Computed values

With r2SCAN, we obtain for interstitial H in BN (space group F-43m) (charge +1) a shortest H–N interatomic distance of 1.01 Å, a shortest H–B interatomic distance of 1.40 Å, an interatomic distance r_H–N (2nd nearest N) of 1.74 Å and a distance from H to each of its 2nd to 3rd closest B neighbors of 1.87 Å.